Simulation summary

HgZn$_{5}$Te$_{6}$ (Cm, No. 8); SevenNet-0 (machine-learned potential); ΔE$_{f}$ -0.44 eV atom⁻¹
GaAl$_{4}$As$_{5}$ (I$\bar{4}$, No. 82); PET-MAD-S 1.6+D3(BJ) (machine-learned potential); ΔE$_{f}$ -0.56 eV atom⁻¹
TaNb$_{3}$As$_{2}$P$_{2}$ (Cm, No. 8); PET-OMAD-S (machine-learned potential); ΔE$_{f}$ -0.89 eV atom⁻¹
Ti$_{2}$Te$_{2}$P (R$\bar{3}$m, No. 166); PBE+D3(BJ); ΔE$_{f}$ -0.95 eV atom⁻¹
Cu3Al (Pmmn); DFT-PBEsol; ΔE$_{f}$ -0.20 eV atom⁻¹ [measured: Cu3Al (phase not stated): formation enthalpy -0.182 eV/atom (298 K)]
rock salt yttrium monobismuthide (Fm$\bar{3}$m, No. 225); DFT-PBE; ΔE$_{f}$ -0.92 eV atom⁻¹ [measured: formation enthalpy -44 kcal/mol, or -0.954 eV/atom (NaCl type)]
Sc$_{3}$PO$_{7}$ (R3m, No. 160); DFT-PBE (remark: doubtful: it includes the strain energy of another functional's geometry); ΔE$_{f}$ -3.11 eV atom⁻¹
ZnCdIn$_{4}$S$_{8}$ (F$\bar{4}$3m, No. 216); PBEsol+D3; ΔE$_{f}$ -0.75 eV atom⁻¹
Ba$_{2}$ScTaS$_{6}$ (R$\bar{3}$, No. 148); DFT-PBEsol (remark: doubtful: it includes the strain energy of another functional's geometry); ΔE$_{f}$ -1.72 eV atom⁻¹
ilmenite LN; DFT-PBEsol; ΔE$_{f}$ -2.69 eV atom⁻¹ [measured: LiNbO3 (hexagonal, R3c): formation enthalpy -1365.2 kJ/mol, or -2.8299 eV/atom (298 K)]
B1 lithium fluoride; DFT-PBE (remark: doubtful: it includes the strain energy of another functional's geometry); ΔE$_{f}$ -2.92 eV atom⁻¹ [measured: formation enthalpy -612.1 kJ/mol (cubic, 298 K)]
platinum(IV) sulfide (P$\bar{3}$m1, No. 164), 2D sheet, 1L; PBE+D3(BJ); ΔE$_{f}$ -0.34 eV atom⁻¹
Ca$_{3}$AsPO$_{8}$ (R3m, No. 160); revTPSS (remark: doubtful: it includes the strain energy of another functional's geometry); ΔE$_{f}$ -2.57 eV atom⁻¹
W$_{2}$GeSi$_{3}$ (Amm2, No. 38); AM05 (remark: doubtful: it includes the strain energy of another functional's geometry); ΔE$_{f}$ -0.37 eV atom⁻¹
Cs3Sb2I9 (P-3m1); DFT-PBE; ΔE$_{f}$ -1.06 eV atom⁻¹
boron nitride (Fmm2, No. 42); PET-MAD-S 1.6 (machine-learned potential) (remark: doubtful: it includes the strain energy of another functional's geometry); ΔE$_{f}$ -1.41 eV atom⁻¹ [measured: BN (phase not stated): formation enthalpy -254.4 kJ/mol (298 K)]